DFT results

compound & system & method & remark & result \\
\hline
SiO2 (amorphous, F coverage 4.1 nm⁻²) & etch step (*O)2SiF2 + H2O(g) → (*O)SiF2(OH) + *OH (H2O breaking the Si-O back bond), at the Si that starts bonded to F at 1.56, F at 1.58, O at 1.60 and O at 1.61 Å, whose 1.61 Å bond breaks, 1.45 nm² cell & HSE06-D3(BJ)//r2SCAN+rVV10 & one edge is a state of the slab's back; one patch of a glass that a learned potential made; one site of one small amorphous model; the surface is metastable, as it has a lower form & computed gap of the thin slab with its surface states (before the step) 7.63 eV; highest occupied level of the slab (before the step, relative to vacuum) -9.82 eV; lowest unoccupied level of the slab (before the step, relative to vacuum) -2.19 eV; computed gap of the thin slab with its surface states (at the transition state) 7.61 eV; computed gap of the thin slab with its surface states (with the products adsorbed) 7.57 eV \\
Si(100)-(2×1), with one Cl on each dimer atom & etch step (*Si)2(*SiCl)SiCl + HCl(g) → (*Si)(*SiCl)SiCl2 + *SiH (HCl breaking the Si-Si back bond; biaxially strained by -2%), 1.14 nm² cell & r2SCAN+rVV10 & its k-points omit Γ, so the gap may be too wide & computed gap of the thin slab with its surface states (before the step) 1.44 eV; computed gap of the thin slab with its surface states (at the transition state) 1.42 eV; computed gap of the thin slab with its surface states (with the products adsorbed) 1.46 eV \\